First-principles data

r2SCAN+rVV10 predicts that Sc2MgHf (space group Pmm2) has a density of 5.22 g/cm3, an energy above the convex hull of competing phases of 123 meV per atom, an E$_{coh}$ of 4.13 eV atom⁻¹ and a Fermi-level density of states of 1.14 per eV per atom.